We ran r2SCAN on HSE06 geometries on N on O's site next to a vacancy of O in monoclinic HfO2 in P21/c (charge 0, spin 1/2, on the O site with 4 Hf at a mean 2.20 Å and the O site with 3 Hf at a mean 2.08 Å, about C1 symmetry, nucleus: Hf with 7 O at 2.05 to 2.25 Å, 3.37 Å from the atom with the most spin) and found that its Voronoi atomic spin population ρ is 0.006 electrons. When N on Si's site next to interstitial O in diamond cubic Si in Fd-3m (charge 0, spin 1/2, about C1 symmetry, nucleus: Si with 4 Si at 2.35 to 2.36 Å, 5.81 Å from the atom with the most spin) is calculated with PBEsol on HSE06 geometries, the Voronoi atomic spin population ρ is 0.018 electrons. When V(C)–P(C) in 4H-SiC (4H polytype, charge 0, spin 1/2, on the hexagonal site of C and the quasi-cubic site of C, about Cs symmetry, nucleus: Si with 3 C at 1.90 to 1.92 Å, with the most spin, mean of 2 alike) is calculated with PBEsol on HSE06 geometries (remark: this charge is never the stable one), the Voronoi atomic spin population ρ is 0.206 electrons. When H(i)–P(Si) in low quartz (SiO2) (charge -1, spin 1/2, about C1 symmetry, nucleus: Si with 4 O at 1.59 to 1.63 Å, 2.97 Å from the atom with the most spin) is calculated with PBEsol on HSE06 geometries (remark: this charge is never the stable one), the Voronoi atomic spin population ρ is 0.010 electrons.